First-principles data

formula  space group  system  method  remark  result
C6H5BrN2  P-1  at 2 GPa  r²SCAN+D3(BJ)  doubtful  hole mass (harmonic mean over directions) 6.490 m_e
TiVCSi  P-3m1  -1.6% uniaxial strain along [0001]  DFT-HSE06  -  density of states within about 0.2 eV of the Fermi level 0.303 states/eV per atom; energy relative to the unstrained cell 3.297 meV/atom; uniaxial stress, positive in tension -5.259 GPa